Calculated properties

formula; symmetry; system; functional; remark; result
bare TiN(100) versus amorphous SiO2 with 4.1 OH per nm²; -; "initial uptake of bis(cyclopentadienyl)ruthenium after the inhibitor acetic acid (100 Pa; a layer with a one-molecule gap in each cell wherever it stays), precursor at 10 Pa"; transition-state theory on rev-vdW-DF2//r2SCAN+rVV10 (no better than guessing on published processes); "this method missed its lab check on sticking probabilities; first steps on ideal surfaces, not a film's selectivity; one patch of a glass that a learned potential made; the slab has a lower form; this approach missed its lab check on selectivity; uptake on TiN(100) is rough"; log10 of the uptake rate on TiN(100) over that on SiO2 (150 °C) 13.1
N/Cu(100); -; 1.7 N atoms/nm², most stable site; rev-vdW-DF2; this method missed its lab check on pure metals; adsorption energy (N taken from gaseous NH3 minus 3/2 H2, negative if exothermic) 1.33 eV
N on Se's site in free-standing monolayer 1T-PtSe2; -; -; r2SCAN+rVV10; such values missed their lab check; "transition level above valence band (+1/0) -0.30 eV; transition level below conduction band (+1/0) 1.87 eV; transition level relative to the vacuum level (+1/0) -6.25 eV; transition level above valence band (0/-1) 1.59 eV; transition level below conduction band (0/-1) -0.02 eV; transition level relative to the vacuum level (0/-1) -4.36 eV"
an adlayer of NO on Si-terminated CoSi2(111); -; 1.12 nm² cell; RPBE//rev-vdW-DF2; "not checked against measurements; the surface itself rearranges; at best metastable in rev-vdW-DF2"; mean adsorption energy per adsorbate (negative if bound) (8.1 per nm²) -1.23 eV
hydroxylated wurtzite ZnO(0001) with 5.6 bridging OH/nm²; -; reaction O-H* + GaMe3 → O-GaMe2* + CH4 (first ligand exchange), 1.08 nm² cell; RPBE//r2SCAN+rVV10; "r2SCAN+rVV10 missed its lab check on barriers; the polar slab has an unscreened field"; "transition-state energy (relative to the separated reactants) 0.61 eV; reverse barrier (from the adsorbed products) 1.47 eV"
BF3 adsorption on OH- and H-covered Si(100)-2×1, one OH and one H per dimer, all OH on the same side of the row; -; coverage 0.85 per nm², intact; r2SCAN+rVV10; -; vacuum level shift on adsorption 0.65 eV
alpha-Al2O3; R-3c, rhombohedral; V_Al–H_i pair, charge -1, spin 1/2, about C1 symmetry, nucleus: O with 3 Al at 1.78 to 1.86 Å and 1 H at 2.04 Å, 3.14 Å from the atom with the most spin; HSE06; -; "principal ¹⁷O hyperfine value (smallest in size) -0.41 MHz; principal ¹⁷O hyperfine value (middle in size) -0.48 MHz; principal ¹⁷O hyperfine value (largest in size) -9.16 MHz; core-polarization part of the isotropic ¹⁷O hyperfine coupling 2.22 MHz"
4H-SiC; -; P_C–V_Si pair, on the hexagonal site of Si and the quasi-cubic site of C, net spin 1 μB at charge 0 and 0 μB at charge -1; HISS; "the same atoms are lower as another defect; the spin is unsure; it has rearranged away from the named sites; one charge would lose its carrier to a band; such values missed their lab check"; relaxation energy (charge 0, from the geometry of charge -1) 2.17 eV
bare RuAl(110); -; Sn atom (bonded to 3 Cl, and to Ru of the surface) of intact adsorbed SnCl4, coverage 1.00 per nm²; RPBE ΔSCF on r2SCAN+rVV10 geometries; "its lab check passed, but had no case like this; partly dissociated, with a bond stretched by over 18%; its calibration, in a metal, may not carry over; at best metastable, as a reacted form is lower"; core-level Sn 3d5/2 binding energy (from the Fermi level, calibrated to one measured line) 485.76 eV
bare W(110) surface; -; "reaction HfCp(NMe2)3 → C11H22HfN3* + H* (by C-H scission; HfCp(NMe2)3 = (cyclopentadienyl)tris(dimethylamido)hafnium) at a full inhibitor layer of ethanol (bound by EtOH → C2H5O* + ½ H2; 6.7 per nm²), less one molecule per cell,, 1.48 nm² cell, gas at 10 Pa"; transition-state theory on r2SCAN+rVV10; "not checked against measurements; a product has no bond to the surface, and might desorb; the inhibitors move aside, over an unknown barrier; the reference layer relaxed to a lower form; with estimated vibrations"; log10 of the reverse rate constant in s⁻¹ (250 °C) 2.2
complexation equilibrium [Zn(C6H4O2)(H2O)4](aq) + C6H4O2²⁻(aq) ⇌ [Zn(C6H4O2)2(H2O)]²⁻(aq) + 3 H2O; -; ligand, in any protonation state: catecholate; ωB97M-V/SMD//B3LYP-D4 with 12 explicit outer waters; "this method missed its lab check; the method's mean absolute error on like measurements is 1.8 log units"; "log10 of the binding constant at 25 °C 9.9; standard Gibbs energy of reaction at 25 °C -56.6 kJ/mol"
Si2H6 adsorbed on bare amorphous InGaZnO4; -; coverage 0.86 per nm², intact; ωB97M-V//r2SCAN+rVV10; "not checked against measurements; one small patch, and a learned potential made the glass; at best metastable, as a reacted form is lower in r2SCAN+rVV10"; adsorption energy (negative if bound) -0.98 eV